Formula; Case; Theory; Remark; Result
unsupported 8-cation-layer (110) slab cleaved from ferroelectric o-HfO2 (Pca21); without surface passivation, polar axis along [001]; one-shot HSE06 on r2SCAN+rVV10 orbitals and geometries; "not checked against measurements; the k-mesh can miss a band edge"; electron affinity (from the bulk band edge, mean of both faces) 0.72 eV
freestanding (100)-oriented antipolar Pbca ZrO2 thin film with a thickness of 6 cation layers; Miller indices referred to a 10.1 × 5.3 × 5.1 Å cell, under -3% biaxial strain, clean surfaces; r2SCAN+rVV10; "not checked against measurements; the k-mesh can miss a band edge"; electron affinity (from the bulk band edge, mean of both faces) 3.58 eV
a free-standing (101) film of 8 cation layers cut from polar orthorhombic (Pca21) Hf0.5Zr0.5O2; polar axis c, Hf and Zr in alternate planes, with 1 × (F⁻ added on the positive face and H⁺ added on the negative face) per 37 Å² cell; HSE06 on r2SCAN+rVV10 geometries; "not checked against measurements; sensitive to the arrangement of H; the k-mesh can miss a band edge"; "electron affinity (from the bulk band edge, polarization's positive face) 2.09 eV; electron affinity (from the bulk band edge, polarization's negative face) 1.14 eV"